compound & case & theory & outward normal displacement Δz of SiH at 6.85 fs [Å] & outward normal displacement Δz of SiH at 14.2 fs [Å] & outward normal displacement Δz of SiH at 22.88 fs [Å] & outward normal displacement Δz of SiH at 32.7 fs [Å] & outward normal displacement Δz of SiH at 44.52 fs [Å] & outward normal displacement Δz of SiH at 59.79 fs [Å] \\
\hline
initially bare Si(100), with buckled dimers (p(2×2)), then modified (added H: 3.4 per nm²) & recoil ejection of SiH from the surface, kick along the outward normal to the group SiH as a whole, which has 3 Si-Si bonds to the surface and whose Si lies 1.39 Å below the highest atom, 1.18 nm² cell at 0 K, one trajectory after a recoil of 9.649 eV & r2SCAN molecular dynamics & 0.54 & 1.05 & 1.56 & 2.03 & 2.51 & 3.04 \\